Compound	System	Functional	Remark	⟨ε_∞⟩
P21/c ZrO2 with Al on 12.5% of the cation sublattice, compensating vacancies on 3.12% of the O sublattice and the dopants on neighbouring sites in a cluster	Zr28Al4O62 supercell, cell shape and volume relaxed to zero stress	DFT (r2SCAN)	not checked against measurements	4.62
polar orthorhombic (Pca21) Hf0.5Zr0.5O2 with Li on 6.25% of the cation sites and compensating vacancies on 4.69% of the O sites	stress-free, one quasi-random Hf15Zr15Li2O61 cell	DFT (r2SCAN)	not checked against measurements; the polar phase is strongly distorted	4.68
tetragonal Al:ZrO2 (space group P42/nmc) with 6.25% Al on the cation sublattice, 1.56% compensating vacancies on the O sublattice and sequential dopant filling of adjacent cation layers perpendicular to the polar phase's c axis	Zr30Al2O63 supercell, cell shape and volume relaxed to zero stress	DFT (PBEsol)	not checked against measurements	5.44
monoclinic (P21/c) Hf0.5Zr0.5O2 with N on 3.12% of the anion sites and F on 3.12% of the anion sites	stress-free, one quasi-random Hf16Zr16O60N2F2 cell	r2SCAN+rVV10	not checked against measurements	4.76
monoclinic (P21/c) Hf0.5Zr0.5O2 with Y on 6.25% of the cation sites and P on 6.25% of the cation sites	stress-free, one quasi-random Hf14Zr14Y2P2O64 cell	r2SCAN+rVV10	not checked against measurements	4.52
Hf0.5Zr0.5O2:Ho (12.5 cat%) in the monoclinic P21/c phase with compensating V_O on 3.12% of sites	0 GPa, Hf14Zr14Ho4O62 quasirandom supercell, single configuration	hybrid DFT (HSE06)	not checked against measurements	4.27
Na-doped tetragonal (P42/nmc) HfO2 with Na on 6.25% of cation sites and compensating vacancies on 4.69% of O sites	0 GPa, Hf30Na2O61 quasirandom supercell, single configuration	DFT (PBEsol)	not checked against measurements; the tetragonal cell is distorted, and is tetragonal only on average	4.94
tetragonal P42/nmc ZrO2 with La and W substituting 12.5% and 6.25% of the cations, respectively	0 GPa, Zr26La4W2O64 quasirandom supercell, single configuration	hybrid DFT (HSE06)	not checked against measurements; the tetragonal cell is distorted, and is tetragonal only on average; the cell is held, and may deform if free	4.65